LaRhO3 (Pnma)
functional: HSE
calculated least direct gap: 2.13 eV
calculated band gap with spin-orbit coupling: 2.12 eV
experiment: band gap = 1.6 eV (perovskite, approximate value), band gap = 1.6 eV